Calculated properties

With r²SCAN, we obtain for rhombohedral Ag3Cu3V2Te8 [R3m] a modulus of rigidity of 13 GPa and an elastic modulus of 33 GPa.
Calculations on orthorhombic scandium monogermanide [Cmcm] with r²SCAN yield a modulus of rigidity of 64 GPa and an elastic modulus of 158 GPa.
Calculations on TcGe [Pnma] with r²SCAN yield a modulus of rigidity of 88 GPa and an elastic modulus of 230 GPa.
Calculations on tetragonal gadolinium oxybromide [P4/nmm] with r2SCAN+rVV10 yield a modulus of rigidity of 30 GPa and an elastic modulus of 72 GPa.